DFT results

| compound | space group | case | theory | remark | result |
|---|---|---|---|---|---|
| Ni2Si (dinickel silicide) | No. 62 | Si excess of 0.2 at.% | PBEsol + dilute-defect thermodynamics | the same calculation in r2SCAN missed its lab check on diffusion in compounds | apparent activation energy for diffusion parallel to c by the Ni vacancy mechanism at 300 °C, formation and migration energies combined 1.25 eV; effective activation energy for diffusion along c via the Si antisite-vacancy pair at 300 °C (formation + migration) 1.37 eV; c-axis effective activation energy for diffusion mediated by Ni interstitials at 300 °C, E_f + Em 4.47 eV; c-axis effective activation energy for diffusion mediated by Si interstitials at 300 °C, E_f + Em 3.59 eV |
| Ni3Si (trinickel silicide) | No. 221 | Si excess of 0.2 at.% | RPBE + dilute-defect thermodynamics | the same calculation in r2SCAN missed its lab check on diffusion in compounds; uses lower magnetic states in which it wasn't relaxed | effective activation energy for Ni vacancy-mediated diffusion at 300 °C (formation + migration) 2.04 eV; effective activation energy for Si vacancy-mediated diffusion at 300 °C (formation + migration) 4.69 eV; Arrhenius activation energy of Ni antisite-vacancy pair diffusion at 300 °C, including defect formation and migration 6.39 eV; Arrhenius activation energy of Si antisite-vacancy pair diffusion at 300 °C, including defect formation and migration 1.90 eV; effective activation energy for divacancy-mediated diffusion at 300 °C (formation + migration) 4.46 eV; Q_eff (300 °C, Ni interstitial, formation + migration) 3.50 eV |
| Al3Ni | No. 62 | Al excess of 0.2 at.% | r2SCAN + dilute-defect thermodynamics | this method missed its lab check on diffusion in compounds; a lower path may exist | apparent activation energy for diffusion parallel to c by the Ni vacancy mechanism at 300 °C, formation and migration energies combined 2.72 eV; effective activation energy for diffusion along c via the Al antisite-vacancy pair at 300 °C (formation + migration) 3.06 eV; effective activation energy for diffusion along c via the Ni antisite-vacancy pair at 300 °C (formation + migration) 5.55 eV |
| Ni5Al3 | No. 65 | Ni content 0.2 at.% above stoichiometry, b axis longer than a | r2SCAN + dilute-defect thermodynamics | this method missed its lab check on diffusion in compounds | apparent activation energy for a-axis diffusion by the Ni vacancy mechanism at 300 °C, vacancy formation plus migration 2.67 eV; total effective diffusion barrier (formation + migration) for Ni_i along [100] at 300 °C 4.20 eV |